Calculated properties

Formula, Symmetry, observed, Theory, Result
magnesium metavanadate, No. 15, -, DFT-r2SCAN, elastic constant (C46) -4.3 GPa
Mg₅PdPt₄, No. 123, -, DFT-r2SCAN, elastic constant (C11) 225 GPa; elastic constant (C12) 67.8 GPa; elastic constant (C13) 108 GPa; elastic constant (C33) 158 GPa; elastic constant (C44) 83.2 GPa; elastic constant (C66) 63.2 GPa
Zr₃TiO, No. 221, -, DFT-r2SCAN, elastic constant (C11) 225 GPa; elastic constant (C12) 95.0 GPa; elastic constant (C44) 82.3 GPa
Ag₂InTe₃, No. 9, -, r2SCAN+rVV10, elastic constant (C11) 61.7 GPa; elastic constant (C12) 39.5 GPa; elastic constant (C13) 38.7 GPa; elastic constant (C22) 61.6 GPa; elastic constant (C23) 37.7 GPa; elastic constant (C33) 62.1 GPa
ordered Sr₂FeW₀.₂Mo₀.₈O₆, No. 2, -, r2SCAN+U, elastic constant (C24) 6.2 GPa; elastic constant (C25) 6.8 GPa; elastic constant (C26) 7.2 GPa; elastic constant (C34) -2.2 GPa; elastic constant (C35) -6.1 GPa; elastic constant (C36) -6.6 GPa
CaNiSc4O8, R3m, -, r2SCAN+U, elastic constant (C11) 251 GPa; elastic constant (C12) 119 GPa; elastic constant (C13) 108 GPa; elastic constant (C33) 214 GPa; elastic constant (C44) 37.9 GPa; elastic constant (C14) 17.0 GPa
MgIn₃Bi, No. 2, -, r2SCAN+rVV10, elastic constant (C11) 53.9 GPa; elastic constant (C12) 39.5 GPa; elastic constant (C13) 29.4 GPa; elastic constant (C22) 55.8 GPa; elastic constant (C23) 37.1 GPa; elastic constant (C33) 48.3 GPa
LiIn, No. 227, "C11 = 55.89 GPa (single crystal, 293 K, ultrasonic), C12 = 41.69 GPa (single crystal, 293 K, ultrasonic), C44 = 26.66 GPa (single crystal, 293 K, ultrasonic)", DFT-r2SCAN, elastic constant (C11) 49.3 GPa; elastic constant (C12) 34.6 GPa; elastic constant (C44) 37.5 GPa
Y₆CuSe₃S₂, No. 12, -, DFT-r2SCAN, elastic constant (C44) 61.6 GPa; elastic constant (C55) 59.3 GPa; elastic constant (C66) 48.6 GPa; elastic constant (C15) -19.6 GPa; elastic constant (C25) 20.3 GPa; elastic constant (C35) -2.0 GPa
C₁₂H₃₀O₂₄Sm₂, No. 2, -, r2SCAN+rVV10, elastic constant (C24) -2.6 GPa; elastic constant (C25) -2.9 GPa; elastic constant (C26) 4.9 GPa; elastic constant (C34) -1.2 GPa; elastic constant (C35) 3.1 GPa; elastic constant (C36) 5.0 GPa
CrH2P3O10, P21/c, -, r2SCAN+U, elastic constant (C44) 30.6 GPa; elastic constant (C55) 23.4 GPa; elastic constant (C66) 43.0 GPa; elastic constant (C15) -11.3 GPa; elastic constant (C25) -0.8 GPa; elastic constant (C35) -13.7 GPa
Fe₃Ni₂Pt₄, No. 12, -, DFT-r2SCAN, elastic constant (C46) 1.3 GPa
BaLu₂O₄, No. 62, -, DFT-r2SCAN, elastic constant (C44) 68.6 GPa; elastic constant (C55) 69.2 GPa; elastic constant (C66) 64.2 GPa
Ni2VS3, P21/m, -, r2SCAN+rVV10, elastic constant (C11) 49.3 GPa; elastic constant (C12) 24.2 GPa; elastic constant (C13) 34.5 GPa; elastic constant (C22) 125 GPa; elastic constant (C23) 36.5 GPa; elastic constant (C33) 109 GPa
Sc₃MgZn₈, No. 156, -, DFT-r2SCAN, elastic constant (C11) 164 GPa; elastic constant (C12) 52.1 GPa; elastic constant (C13) 45.8 GPa; elastic constant (C33) 173 GPa; elastic constant (C44) 56.9 GPa; elastic constant (C14) 8.1 GPa
LaYW₂C₃, No. 8, -, DFT-r2SCAN, elastic constant (C46) -10.1 GPa